DFT-LDA run on PbCdTe2 (R-3m) (remark: doubtful) finished: density of states within about 0.4 eV of the Fermi level = 0.161 states/eV per atom
DFT-LDA run on GeSi3C3Sn (Pmm2) finished: density of states within about 0.4 eV of the Fermi level = 0.096 states/eV per atom
DFT (PBE) run on Ta2NbN3 (P-6, no. 174), neutral point defect V(Nb), supercell of 36 atoms finished: density of states within about 0.4 eV of the Fermi level = 0.202 states/eV per atom
DFT (PBEsol) run on CdB4Sn (Pmmm, no. 47), point defect Li(Cd), on 1 of 4 sublattice sites finished: density of states within about 0.4 eV of the Fermi level = 0.253 states/eV per atom
r²SCAN+rVV10 run on WRe3O12 (Pmm2, no. 25), point defect N(O) (site 1 of 12), x_N = 4.17% (remark: doubtful) finished: density of states within about 0.4 eV of the Fermi level = 0.215 states/eV per atom
DFT (PBEsol) run on β-ZrSi (Cmcm, no. 63), neutral point defect V(Si), supercell of 24 atoms finished: density of states within about 0.4 eV of the Fermi level = 0.480 states/eV per atom
LAK run on TiNbAlC (P-3m1, no. 164) finished: density of states within about 0.4 eV of the Fermi level = 0.315 states/eV per atom
DFT-LDA run on BAlSb2 (R3m, no. 160) finished: density of states within about 0.4 eV of the Fermi level = 0.066 states/eV per atom
r²SCAN+rVV10 run on PdPtCd4Zn2 (Pmm2, no. 25) finished: density of states within about 0.4 eV of the Fermi level = 0.331 states/eV per atom
GFN1-xTB (tight binding) run on Ge finished: density of states within about 0.4 eV of the Fermi level = 0.061 states/eV per atom, shear modulus (Hill average) = 33.55 GPa, Young's modulus (Hill average) = 86.70 GPa, elastic constant C11 = 104.7 GPa, elastic constant C12 = 51.81 GPa, elastic constant C44 = 39.35 GPa [experimental value: shear modulus 56.46 GPa, Young's modulus 128 GPa, C11 128.9 GPa (single crystal, 298 K), C12 48 GPa (cubic, single crystal, 298 K), C44 67.7 GPa (diamond structure, 298 K)]
DFT (PBE) run on Hf4CN2 (I-4m2, no. 119), neutral point defect V(N) (site 1 of 2), supercell of 35 atoms finished: density of states within about 0.4 eV of the Fermi level = 0.490 states/eV per atom
DFT (PBEsol) run on Fe3Co (P4/mmm, no. 123) finished: density of states within about 0.4 eV of the Fermi level = 0.667 states/eV per atom, spin polarisation near the Fermi level = -5.83 %, largest spin moment on one atom = 2.632 μB
revPBE+D3(BJ) run on HgSiCSe, neutral Se-on-Si antisite in a sheet, under +1.5% of biaxial strain in its plane, 36-atom cell finished: density of states within about 0.4 eV of the Fermi level = 0.243 states/eV per atom
r2SCAN meta-GGA run on Ti3CrN4 (P4/mmm, no. 123), point defect Cl(N) (next to 6 Ti), on 1 of 16 sublattice sites finished: density of states within about 0.4 eV of the Fermi level = 0.370 states/eV per atom, spin polarisation near the Fermi level = -2.16 %, net spin moment of the cell = 10.51 μB, largest spin moment on one atom = 2.763 μB
DFT (PBEsol) run on Ta3W3Al2 (R32, no. 155), point defect Si(Al), x_Si = 12.5% (remark: doubtful) finished: density of states within about 0.4 eV of the Fermi level = 0.662 states/eV per atom
DFT-LDA run on TiMoS2Te2 (P3m1, no. 156), neutral point defect Mo(Te) (next to 3 Mo), supercell of 24 atoms (remark: doubtful) finished: density of states within about 0.4 eV of the Fermi level = 0.643 states/eV per atom